DFT results

HSE06 predicts that interstitially incorporated O close to where the SiO2 film meets the Si(001) substrate in model 3 (depth of 2.4 Å in amorphous SiO2 from interface 1, 2 Si neighbor(s) in charge state 0, 2 Si neighbor(s) in charge state -2) (remark: one site in one model; the defect moves or rebonds away from this site; its depth differs with its charge; this method missed its lab check) has an E(0/-1) − EV, with EV of Si of 0.47 eV, an energy from the 0/-1 defect level up to the conduction band minimum of silicon of 0.65 eV, a trap energy ET − EV for the 0/-1 transition, with respect to the a-SiO2 valence band of 4.27 eV, an E_CBM(a-SiO2) − ε(0/-1) of 3.20 eV, an E(-1/-2) − EV, with EV of Si of 1.03 eV and an energy from the -1/-2 defect level up to the conduction band minimum of silicon of 0.10 eV.
r2SCAN predicts that an O vacancy with added 2 H near the interface of La-doped HfO2/SiO2 on Si(001) (0.2 Å into the amorphous HfO2 from interface 2, the first interface of SiO2 with HfO2) (remark: one site in one model; one charge is only metastable; the same calculation in HSE06 missed its lab check) has an E(+2/+1) − EV, with EV of Si of 1.76 eV and an E(+1/0) − EV, with EV of Si of -0.58 eV.
HSE06 predicts that substitutional Hf on the Si site near the Si(001) surface covered with HfO2 (1.3 Å into the Si from interface 2, the lower (001) face of Si against HfO2, at a site bonded to 4 Si) (remark: one site in one model; includes a wider rearrangement of the stack) has an E(0/-2) − EV, with EV of Si of 1.11 eV, an energy from the 0/-2 defect level up to the conduction band minimum of silicon of 0.02 eV, a trap energy ET − EV for the 0/-2 transition, with respect to the a-HfO2 valence band of 3.96 eV and an E_CBM(a-HfO2) − ε(0/-2) of 1.59 eV.
HSE06 gives interstitial H near the interface of Hf0.5Zr0.5O2/SiO2 on Si(001) (in amorphous SiO2, 0.7 Å from interface 1 (SiO2 on the top Si(001) surface), bonded to 2 Si for q = +1 and 1 Si for q = -1) (remark: one site in one model; a metastable level; its rebonding leaves an atom further out short of a bond; its depth differs with its charge; this method missed its lab check) an E(+1/0) − EV, with EV of Si of 0.79 eV, an energy from the +1/0 defect level up to the conduction band minimum of silicon of 0.33 eV, a trap energy ET − EV for the +1/0 transition, with respect to the a-SiO2 valence band of 4.71 eV, an E_CBM(a-SiO2) − ε(+1/0) of 2.77 eV, a trap energy ET − EV for the +1/0 transition, with respect to the a-Hf0.5Zr0.5O2 valence band of 3.90 eV and an E_CBM(a-Hf0.5Zr0.5O2) − ε(+1/0) of 1.41 eV.